Simulation summary

compound; space group; system; functional; result
niobium(IV) telluride; -; Nb-site Fe in a sheet, 1 in 12; DFT (PBEsol); energy of substitution 0.72 eV
CsZnAs(010); C2/m; 8.3 Å film; TM; ionization energy 2.47 eV
K2Pb2AsSb; P3m1; (11-20) surface, 4.4 Å film; HSE06 hybrid DFT; conduction band minimum below the vacuum level 1.65 eV
Y2NiZnO6; R-3; -; HSE06 hybrid DFT; "computed widest band gap in the vicinity of the Fermi level 2.723 eV; computed HOMO-LUMO gap 2.723 eV"
TaWNb2Co6Al6; I4mm; -; DFT (PBEsol); cell volume per atom 13.5 Å^3/atom
Zr2AsN; P4/mmm; -; r2SCAN+D3(BJ)-ATM; cell volume per atom 16.3 Å^3/atom
TiWPt2Al4; Pmm2; neutral Pt-on-Al antisite (site 4 of 4), 32-atom cell; r2SCAN meta-GGA; "mean radial shift ⟨Δr⟩ of the defect's first neighbours (negative if inward) 0.002 angstrom; maximum atomic displacement in the host lattice 0.075 angstrom"
BaNi3(11-20); R-3m; 4.1 Å film; HISS; "density of states within about 0.2 eV of the Fermi energy 0.316 states/eV per atom; spin polarization near the Fermi level 1.75 %; highest spin moment of any atom 1.019 Bohr magnetons"